WNb3 (P4/mmm), on the lattice of WMo3 by GGA-PBE → C13 227.8 GPa, C33 410.7 GPa, C44 45.72 GPa, ν_VRH 0.401, longitudinal wave velocity of the polycrystalline aggregate 5.527 km s⁻¹, isotropic aggregate VS 2.246 km s⁻¹